crystal & case & theory & remark & min E$_{seg}$ vs. substitutional solute in bulk Ru (E$_{seg}$ < 0: segregation favored) [eV] \\
\hline
Cu impurity at the (20$\bar{2}$1) symmetric tilt boundary with [1$\bar{2}$10] tilt axis in hexagonal close-packed Ru & A = 0.72 nm² per solute & DFT (PBEsol) & the same calculation in r2SCAN missed its lab check & -0.55 \\